## ZnCo2Ge [P4/mmm], (110)-oriented surface, 4.0 Å film
PBEsol results
specific surface energy: 1.70 J/m^2

## MgCN2 [I-42d], (110)-oriented surface, 9.5 Å film
PBEsol results
remark: doubtful: the cells may differ in a second way, such as a distortion that only some of them made, so their differences needn't come from the stated change
specific surface energy: 0.35 J/m^2

## Tl2ZrSe3 [P21/m], (010) surface, 6.0 Å film
PBEsol results
specific surface energy: 0.44 J/m^2

## LaBi2Sb2 [Cmcm], (001) surface, 9.5 Å film
PBEsol results
specific surface energy: 0.52 J/m^2